First-principles data

compound	symmetry	functional	remark	K/μ	longitudinal wave speed cL [km/s]	speed of sound (transverse waves) [km/s]	vm [km/s]	T_Debye [K]	minimum lattice thermal conductivity [W/m-K]
Rh4AuIn5	P4/mmm	r²SCAN	metallic, and in good metals electrons carry most of the heat	4.24	4.14	1.76	1.98	229	0.64
PdRh2La2Si3	Amm2, No. 38	r²SCAN	metallic, and in good metals electrons carry most of the heat	2.07	5.39	2.92	3.26	363	0.87
RhAgSe4	P2/m, No. 10	r²SCAN	metallic, and in good metals electrons carry most of the heat	1.55	3.65	2.15	2.38	253	0.56
YAu6In	C2/m	r²SCAN	metallic, and in good metals electrons carry most of the heat	6.39	3.06	1.10	1.25	139	0.41
Ir2FeCr	Pmm2, No. 25	r²SCAN	metallic, and in good metals electrons carry most of the heat	1.95	4.95	2.73	3.04	382	1.0
SrBaO2	P4/mmm, No. 123	r²SCAN	-	1.82	5.11	2.88	3.20	355	0.84
skutterudite Fe4EuP12	-	r²SCAN	metallic, and in good metals electrons carry most of the heat	1.19	7.96	5.01	5.51	682	1.7
BaMo2O14P3	Cc, No. 9	r²SCAN+U	-	1.49	5.29	3.14	3.48	434	1.1
Pt2Y5As	I4/mcm, No. 140	r²SCAN	metallic, and in good metals electrons carry most of the heat	3.36	3.71	1.71	1.93	198	0.47
TaNbMo6	P4/mmm	r²SCAN	metallic, and in good metals electrons carry most of the heat	2.32	6.05	3.17	3.54	418	1.1
IrFe2Ti	F-43m, No. 216	r²SCAN	metallic, and in good metals electrons carry most of the heat	2.40	5.34	2.76	3.09	388	1.1
(O2)SnF5	C2	r²SCAN+rVV10	-	1.86	3.59	2.01	2.24	280	0.75